First-principles data

According to PBEsol, B1 zirconium(III) nitride has a logarithmic average phonon frequency ω_log of 32.3 meV, a clean-limit London penetration depth of 29 nm, a clean-limit coherence length of 100 nm, a superconducting gap anisotropy on the Fermi surface of 43 % and a λ × mean-squared phonon energy of 1152 meV². At the PBEsol level, tetragonal LaPt3Si (space group P4mm, tetragonal) shows a logarithmic average phonon frequency ω_log of 12.1 meV, a clean-limit London penetration depth of 56 nm, a clean-limit coherence length of 371 nm, a superconducting gap anisotropy on the Fermi surface of 31 % and a λ × mean-squared phonon energy of 158 meV². According to PBEsol, InSb4Te7 (space group P-3m1) has a logarithmic average phonon frequency ω_log of 8.0 meV, a clean-limit London penetration depth of 131 nm, a clean-limit coherence length of 231 nm, a superconducting gap anisotropy on the Fermi surface of 27 % and a λ × mean-squared phonon energy of 54 meV². At the PBEsol level, orthorhombic MoPt2 (space group Immm, orthorhombic) shows a logarithmic average phonon frequency ω_log of 16.3 meV, a clean-limit London penetration depth of 39 nm, a clean-limit coherence length of 666 nm, a superconducting gap anisotropy on the Fermi surface of 228 % and a λ × mean-squared phonon energy of 155 meV². At the PBEsol level, inverse perovskite La3InO shows a logarithmic average phonon frequency ω_log of 12.9 meV and a λ × mean-squared phonon energy of 94 meV². At the r2SCAN level, hexagonal Sc2MgO (space group P63/mmc, hexagonal) shows a logarithmic average phonon frequency ω_log of 25.7 meV and a twice the first moment of the Eliashberg function α²F(ω) in r2SCAN of 274 meV². At the PBEsol level, orthorhombic Ba2Ir5B4 (space group Fmmm, orthorhombic) shows a logarithmic average phonon frequency ω_log of 25.1 meV, a clean-limit London penetration depth of 75 nm, a clean-limit coherence length of 128 nm, a superconducting gap anisotropy on the Fermi surface of 85 % and a λ × mean-squared phonon energy of 873 meV². According to r2SCAN, rhombohedral ZrNbC2 (space group R-3m, rhombohedral) (spin-orbit: if heavy) has a logarithmic average phonon frequency ω_log of 32.3 meV, a defect-free London length λ_L calculated with r2SCAN, including the spin-orbit correction if any of 44 nm, a ξ_clean (r²SCAN, incl. spin-orbit coupling correction, if any) of 88 nm, a spread of the SC gap Δ(k) over the FS (r2SCAN, incl. any SOC correction) of 32 % and a λ_ep⟨(ħω)²⟩ in r²SCAN, including any correction for spin–orbit coupling of 1287 meV². According to PBEsol, rhombohedral Y2SCl2 (space group R-3m, rhombohedral) has a logarithmic average phonon frequency ω_log of 12.9 meV, a clean-limit London penetration depth of 72 nm, a clean-limit coherence length of 374 nm, a superconducting gap anisotropy on the Fermi surface of 61 % and a λ × mean-squared phonon energy of 156 meV². According to PBEsol, Pt7InGe2 (space group I4/mmm) has a logarithmic average phonon frequency ω_log of 9.8 meV and a λ × mean-squared phonon energy of 53 meV². At the r2SCAN level, cubic AuAs2 (space group Pa-3, cubic) shows a logarithmic average phonon frequency ω_log of 12.0 meV, an intrinsic London penetration depth calculated with r²SCAN of 46 nm, a clean-limit coherence length (r2SCAN) of 3999 nm and a twice the first moment of the Eliashberg function α²F(ω) in r2SCAN of 104 meV². According to PBEsol, rhombohedral Zr3NbC4 (space group R-3m, rhombohedral) has a logarithmic average phonon frequency ω_log of 35.5 meV, a clean-limit London penetration depth of 58 nm, a clean-limit coherence length of 191 nm, a superconducting gap anisotropy on the Fermi surface of 29 % and a λ × mean-squared phonon energy of 1123 meV².